Simulation summary

compound & space group & case & theory & remark & lowest optical phonon at the zone centre (negative if imaginary) [cm⁻¹] \\
\hline
2H-CuInO$_{2}$ & - & under biaxial strain of -1.2% in the (0001) plane & r²SCAN+rVV10 & - & 36.55 \\
TaWS$_{4}$ & - & 2D slab, -1.5% in-plane uniaxial strain perpendicular to the shortest lattice vector & GGA-PBEsol & - & 112.4 \\
ordered Si$_{0.5}$Ge$_{0.5}$ & Ama2, No. 40 & shear strain of +1.5% between the [001] and [010] directions & GFN1-xTB (tight binding) & - & 58.99 \\
In2PAs & P-4m2 & +4.5% uniaxial strain along [001], other dimensions held & GFN1-xTB (tight binding) & - & 47.30 \\
ordered InP$_{0.6}$As$_{0.4}$ & I$\bar{4}$m2, No. 119 & - & DFT-LDA & - & 44.90 \\
cubic perovskite PbHfO$_{3}$ & - & - & MACE-MPA-0 (machine-learned potential) & - & -105.4 \\
Zr$_{2}$NbV$_{2}$Re & C2/m, No. 12 & - & GGA-PBE & - & 131.2 \\
Pd$_{3}$AgAuIn & P3m1, No. 156 & - & MACE-MPA-0 (machine-learned potential) & - & 61.82 \\
alpha-CsPbBr$_{3}$ & - & shear strain of +5.4% between the [001] and [110] directions & GGA-PBEsol & doubtful: a reported test of magnetic order or of stability may not show what is said of it & -25.06 \\
ordered AlTe$_{0.25}$Se$_{0.5}$S$_{0.25}$ & P3m1, No. 156 & - & PET-OMat-S+D3(BJ) (machine-learned potential) & - & 21.58 \\
KLaRu2O6 & Amm2 & +4.5% biaxial strain in the (001) plane, other dimensions held & GGA-PBEsol & - & 84.63 \\
TiSiC$_{2}$ & P6$_{3}$mc, No. 186 & - & GGA-PBE & - & 81.67 \\